Calculated properties

crystal	space group	system	functional	remark	result
NbS2Se2W	P3m1	4 + 4 superlattice	GFN1-xTB (tight binding)	-	average DOS within approximately ±0.4 eV of the Fermi level 0.599 states/eV per atom
PdPtV	Pmmm	1 + 1 superlattice	WC	-	average DOS within approximately ±0.4 eV of the Fermi level 0.782 states/eV per atom
AmClO	P4/nmm	-	DFT-PBEsol	doubtful	average DOS within approximately ±0.4 eV of the Fermi level 1.446 states/eV per atom; spin polarisation of the electronic states near the Fermi level 100 %
FeGe3Mn2	Cmmm	-	DFT-PBEsol	-	average DOS within approximately ±0.4 eV of the Fermi level 0.555 states/eV per atom; spin polarisation of the electronic states near the Fermi level -19.01 %; largest atomic spin magnetic moment 1.919 μB